DFT results

According to PBE0-D3(BJ), the gas-phase reaction Nb(NtBu)(OEt)3 → Nb(NtBu)(OEt)2 + OEt has a reactant Nb-O distance to the leaving group of 1.902 angstrom, a Σ(Wiberg-Mayer bond orders) to the leaving ligand of 0.90, a reciprocal of the compliance constant of the bond that breaks of 357 N/m, a q_Bader(LG), reactant (LG = leaving group) of -0.60 e and an electronic dissociation energy with fragments kept at their geometries in the reactant of 469 kJ/mol.

At the PBE0-D3(BJ) level, the gas-phase reaction NbF5(OH2) → NbF5 + H2O shows a reactant Nb-O distance to the leaving group of 2.292 angstrom, a Σ(Wiberg-Mayer bond orders) to the leaving ligand of 0.27, a reciprocal of the compliance constant of the bond that breaks of 83 N/m, a q_Bader(LG), reactant (LG = leaving group) of 0.08 e and an electronic dissociation energy with fragments kept at their geometries in the reactant of 106 kJ/mol.